First-principles data

Formula & Symmetry & Method & Magnetization M [μB per atom] \\
\hline
SrRhAl4Si2 & R-3m & r2SCAN & 0.00 \\
MgZnSb4 & P21/c & r2SCAN+rVV10 & 0.00 \\
Ti3GaC2 & P63/mmc & r2SCAN & 0.00 \\
K2MgTiSi2 & P-4m2 & r2SCAN & 0.00 \\